## Ga2MgSiAs4 in I-42m, no. 121
DD-r2SCANH results
theoretical band gap: 1.63 eV

## GaAl3Cu4Ge4 in I4mm, no. 107
AM05 results
theoretical band gap: 0.00 eV

## Sn3Hf2S10 in P-3m1, no. 164
DD-r2SCANH+SOC results
theoretical band gap: 2.23 eV

## Zn2SiGeSe6 in R3, no. 146, +1.5% uniaxial strain along [0001], other dimensions held
DD-r2SCANH results
theoretical band gap: 1.07 eV

## SnSr3O4 in Amm2, no. 38
N12-SX results
theoretical band gap: 2.95 eV

## Ta in Im-3m, no. 229, -1.5% biaxial strain in the (111) plane, other dimensions held
HSE06 results
theoretical band gap: 0.00 eV
experiment: unstrained Ta (Im-3m): band gap = 0 eV (a metal, no gap)

## AlHg2CuTe4 in I-4, no. 82
evGW@r2SCAN results
theoretical band gap: 0.72 eV

## ZnMgGe2O6 in C2/c, no. 15
GW (G0W0 from r2SCAN) results
theoretical band gap: 5.00 eV

## HfAg2BaSeS3 in P1, no. 1
r²SCAN results
theoretical band gap: 1.37 eV

## Al4YMg in P-3m1, no. 164
HSE12s results
theoretical band gap: 0.00 eV

## Zn2CdMgS4 in I-42m, no. 121
WC results
theoretical band gap: 1.92 eV

## IrCoLuGe2 in I-4m2, no. 119, on the lattice of LaCoIrGe2
HISS results
theoretical band gap: 0.00 eV